Calculations on P on C's site next to interstitial H in 4H-SiC (P63mc) (on the quasi-cubic site of C, net spin 1 μB at charge +1 and 0 μB at charge 0, in a metastable form at charge +1) with r²SCAN (remark: one charge is never the lowest (negative U); such barriers missed their lab check, and real ones can be far lower) yield a classical capture barrier from the configuration-coordinate curves (electron capture at charge +1) of 1.42 eV, a classical capture barrier from the configuration-coordinate curves (hole capture at charge 0) of 0.06 eV and a Marcus capture barrier (hole capture at charge 0) of 0.07 eV.
Calculations on a C<sub>O</sub>-V<sub>O</sub> pair in baddeleyite-type HfO<sub>2</sub> (O sites: CN = 3 to Hf, d<sub>avg</sub> = 2.08 Å, and CN = 3 to Hf, d<sub>avg</sub> = 2.08 Å, M = 1 μB (q = +3), 0 μB (q = +2), metastable at q = +2) with DD-r²SCAN (remark: it has rearranged away from the named sites; one charge is never the lowest (negative U); the host also self-traps holes; from an extrapolated curve; such barriers missed their lab check, and real ones can be far lower) yield a classical capture barrier from the configuration-coordinate curves (hole capture at charge +2) of 0.90 eV.
Calculations on an Au<sub>Ga</sub> center in β-Ga<sub>2</sub>O<sub>3</sub> (6-coordinate Ga site, mean Ga–O bond length 2.00 Å, spin-only moments 1 μB (charge -1) and 0 μB (charge -2)) with r²SCAN (remark: it has rearranged away from the named sites; one vibration describes it poorly; such barriers missed their lab check, and real ones can be far lower) yield a classical capture barrier from the configuration-coordinate curves (electron capture at charge -1) of 0.56 eV.